Simulation summary

formula & space group & case & method & remark & highest-frequency Γ mode without LO–TO splitting [cm⁻¹] \\
\hline
cubic Cs$_2$SnI$_6$ & Fm$\bar{3}$m & [001] axis strained uniaxially by +2% & PBE+D3(BJ) & without LO-TO splitting & 151 \\